Within TASK on r²SCAN geometries, cubic ZnS (F-43m) with Ga at 6.25% of the Zn positions and a dopant density of 1.6 × 10²¹ /cm³ (non-SOC calculation, ordered array of neutral impurities, host at its undoped r2SCAN lattice constants) (remark: not checked against measurements; the conduction band edge is ill-defined) is found to have a doping-induced conduction band edge shift ΔE_c for the lowest split level (majority spin) of -1.158 eV, a spectral weight of the lowest CBM-derived majority-spin level of 34 %, a change in energy on doping of the second-lowest component of the split majority-spin conduction band edge of 0.313 eV and a spectral weight of the second-lowest level into which the conduction band edge splits, majority spin of 64 %. Within DFT (r2SCAN), GaN (P63mc) with F on 1.39% of the N sites (6.1×10²⁰ cm⁻³) (periodic array of neutral dopants, at the undoped r2SCAN lattice, site symmetry m, no spin-orbit coupling) (remark: not checked against measurements; another form is close in energy, and other methods may prefer it; the conduction band edge is ill-defined) is found to have a dopant-induced shift of the lowest CBM sublevel of -1.230 eV, a Bloch spectral weight of the lowest-lying level of the split CB edge of 17 %, a doping-induced shift of the second-lowest level of the split conduction band edge of 0.185 eV and a spectral weight carried by the second-lowest level arising from the conduction-band-edge splitting of 81 %. Within DFT (r2SCAN), carbon-doped BP (F-43m) with a dopant concentration of 6.7×10²⁰ atoms/cm³ (1.56% of the boron replaced) (non-SOC calculation, ordered array of neutral impurities, host at its undoped r2SCAN lattice constants) (remark: not checked against measurements) is found to have a dopant-induced shift of the lowest CBM sublevel of -0.096 eV, a Bloch spectral weight of the lowest-lying level of the split CB edge of 84 %, a doping-induced shift of the second-lowest level of the split conduction band edge of 0.064 eV and a spectral weight carried by the second-lowest level arising from the conduction-band-edge splitting of 11 %. Si3Ge (P-4m2) with N on 3.12% of the Ge sites (3.8×10²⁰ cm⁻³) (ordered alloy, periodic array of neutral dopants, at the undoped r2SCAN lattice, site symmetry m, no spin-orbit coupling) was studied in LAK on r²SCAN geometries (remark: not checked against measurements; another form is close in energy, and other methods may prefer it; the conduction band edge is ill-defined), where its doping-induced shift ΔE of the lowest sublevel of the split CB edge for minority-spin electrons equals -0.274 eV, its spectral weight w of the lowest-lying sublevel of the minority-spin conduction-band edge equals 25 %, its doping-induced conduction-band-edge shift ΔE_c for the second-lowest split component (minority spin) equals 0.081 eV and its spectral weight of the next-to-lowest minority-spin level formed by the splitting of the bottom of the conduction band equals 69 %.